{"compound": "double perovskite MgLa2GeO6", "system": "substitutional Sb on the Ge site, 1 in 7", "method": "PBEsol", "cell spin magnetic moment [Bohr magnetons]": 1, "maximum spin magnetic moment on a single atom [Bohr magnetons]": 0.203}
{"compound": "Rb2ZnPo2", "space_group": "Ibam", "system": "substitutional Ga on the Zn site, 1 in 6", "method": "r²SCAN", "cell spin magnetic moment [Bohr magnetons]": 1, "maximum spin magnetic moment on a single atom [Bohr magnetons]": 0.178}